HfSn₂S₄ (C2/m, no. 12) | HSE06 | minimum vertical separation between the two lowest conduction bands near the CBM (HSE06, up to 5 eV) 0.71 eV | limited electron m*_DOS (HSE06) 0.60 m_e
RhNbO₄ (I4₁md, no. 109) | r2SCAN | net magnetic moment μ 0.00 μB per atom